SrPdF<sub>4</sub> [No. 140]
functional: r2SCAN+rVV10
net magnetic moment μ: 0.00 μB/atom

TiFe14Al [Cmmm]
functional: DFT-r2SCAN
net magnetic moment μ: 2.12 μB/atom

ZrNiPb half-Heusler
functional: r2SCAN+rVV10
net magnetic moment μ: 0.00 μB/atom

BaPtSb [No. 187]
functional: r2SCAN+rVV10
net magnetic moment μ: 0.00 μB/atom